Simulation summary

CaLiAl [P-62m] by GGA-PBEsol → average volume per atom 24.6 Å³ per atom
tetragonal Ta₈Hg [I4/mmm, no. 139] by r2SCAN+SOC → computed E_gap 0.00 eV
triclinic NaAgHgSiSeTe₃ [P1, no. 1] by PBEsol+D3 → average volume per atom 27.8 Å³ per atom
stannite-type Cu₂ZnSnSe₄, -2.4% uniaxial strain along [110] by GAM → computed E_gap 0.00 eV [lab value: unstrained Cu2ZnSnSe4 (I-4): band gap 1.0 eV (direct)]
tetragonal KZn₄P₂As [P4/mmm, no. 123] by HSE → average volume per atom 21.2 Å³ per atom
orthorhombic TiWPtAl₃ [Amm2, no. 38] by GGA-PBEsol → average volume per atom 14.9 Å³ per atom
trigonal ordered In₀.₂₅Ga₀.₇₅P [P3m1, no. 156], -2.4% biaxial strain in the (10-10) plane by r2SCAN0 → average volume per atom 20.6 Å³ per atom
zinc blende CdTe [F4̄3m, no. 216] by r²SCAN → lattice parameter a 6.558 Å, crystal density 5.653 g/cm^3, average distance from each atom to its closest neighbor 2.840 Å, shortest center-to-vertex distance in the Cd coordination polyhedron 2.840 Å, first-shell Cd bond distance (max.) 2.840 Å [lab value: a = 6.48 Å (zincblende, 300 K), density 5.86 g/cm³ (cubic)]
cubic NbCo₂Zn [Fm3̄m, no. 225], -1.2% biaxial strain in the (001) plane by PET-OMat-S (machine-learned potential) → E_strained − E_unstrained 1.482 meV atom⁻¹, ⟨σ∥⟩ (tension positive) -1.239 GPa
trigonal CaMgVI₆ [P312, no. 149] by PET-OMat-S+D3(BJ) (machine-learned potential) → modulus of rigidity (Hill average) 8.35 GPa, VRH Young's modulus 21.45 GPa, max. Γ phonon freq. (computed cell) 231.6 cm^-1, mixing enthalpy with respect to P3̄1m Mg₂VI₆ and P3̄1m Ca₂VI₆ 3.824 meV atom⁻¹, Hill-averaged Poisson ratio 0.284
rhombohedral PdO₂ [R3̄m, no. 166] by rVV10 → electron band mass 0.78 m₀
orthorhombic Mg₂Sn₂SSe₃ [Pmm2, no. 25] by HISS → computed E_gap 1.20 eV